Q: What does r²SCAN give for the SnSb3(0001) surface in R-3m, no. 166 (11.0 Å film) (remark: doubtful)?
A: The density of states within about 0.2 eV of the Fermi level is 0.337 states/eV per atom.

Q: What does GGA-PBEsol give for a (010) film of Fe2C (about 10 Å thick, with Mn for the outermost Fe)?
A: The density of states within about 0.2 eV of the Fermi level is 0.802 states/eV per atom and the spin polarisation near the Fermi level is -22.38 %.

Q: What does r²SCAN give for the Al3Zr2(100) surface in Fdd2, no. 43 (9.6 Å film)?
A: The density of states within about 0.2 eV of the Fermi level is 0.654 states/eV per atom.

Q: What does r²SCAN give for the Pt2GeSn(100) surface in Pmmn, no. 59 (11.9 Å film) (remark: doubtful)?
A: The density of states within about 0.2 eV of the Fermi level is 0.335 states/eV per atom.

Task: estimate the r²SCAN result for the WTa2O6(001) surface in P4_2/mnm, no. 136 (8.5 Å film).
Answer: density of states within about 0.2 eV of the Fermi level 0.603 states/eV per atom

Q: What does HSE06 give for a (110) surface slab of ZnIrMg (about 9 Å thick)?
A: The density of states within about 0.2 eV of the Fermi level is 0.423 states/eV per atom.

Q: What does LDA give for the Rh3Pu(111) surface in Pm-3m, no. 221 (9.1 Å film)?
A: The density of states within about 0.2 eV of the Fermi level is 4.094 states/eV per atom.

Task: estimate the r²SCAN result for the SnLa2O(001) surface in P4/nmm, no. 129 (9.2 Å film).
Answer: density of states within about 0.2 eV of the Fermi level 0.231 states/eV per atom

Task: estimate the r²SCAN result for the HfNbCSn(10-10) surface in P6_3mc, no. 186 (8.4 Å film).
Answer: density of states within about 0.2 eV of the Fermi level 0.661 states/eV per atom

Q: What does LDA give for a (110) surface slab of InZnY2 (about 10 Å thick, with Pb for the outermost In)?
A: The density of states within about 0.2 eV of the Fermi level is 0.681 states/eV per atom.

Task: estimate the HSE06 result for the HfScN2(110) surface in P4/mmm, no. 123 (11.2 Å film).
Answer: density of states within about 0.2 eV of the Fermi level 0.227 states/eV per atom

Q: What does HSE06 give for the Sn2Al2La3(010) surface in Immm, no. 71 (11.4 Å film)?
A: The density of states within about 0.2 eV of the Fermi level is 0.649 states/eV per atom.